Computed values

1. substitutional P at a top-layer Co site of the Co/Si-terminated CoSi₂(110) surface: rev-vdW-DF2 z(P) − z(top atoms of clean surface) 0.21 angstrom, displacement Δr of P from its nominal lattice site 0.21 angstrom, nearest-neighbor P–Si distance 2.49 angstrom, net Bader charge of P -0.96 e, largest shift in a host atom's position 0.30 angstrom
2. substitutional P at a site 5.2 Å below the Rh(110) surface: rev-vdW-DF2 z(P) − z(top atoms of clean surface) -5.02 angstrom, displacement Δr of P from its nominal lattice site 0.21 angstrom, nearest-neighbor P–Rh distance 2.44 angstrom, net Bader charge of P 0.03 e, largest shift in a host atom's position 0.04 angstrom
3. Ni/Si-terminated NiSi(010) with one Ni atom 0.1 Å below the surface replaced by P, indexed with b < a < c, P off-site after relaxation: rev-vdW-DF2 (remark: metastable, as a structure with a displaced host atom lies lower) z(P) − z(top atoms of clean surface) 0.75 angstrom, displacement Δr of P from its nominal lattice site 1.77 angstrom, nearest-neighbor P–Si distance 2.22 angstrom, nearest-neighbor P–Ni distance 2.46 angstrom, net Bader charge of P -0.93 e, largest shift in a host atom's position 0.28 angstrom
4. substitutional P at the Ti site 4.6 Å below the Si/Ti-terminated C54-TiSi₂(131) surface, c > b > a cell setting: rev-vdW-DF2 z(P) − z(top atoms of clean surface) -4.39 angstrom, displacement Δr of P from its nominal lattice site 0.73 angstrom, nearest-neighbor P–Si distance 2.23 angstrom, net Bader charge of P -1.14 e, largest shift in a host atom's position 0.27 angstrom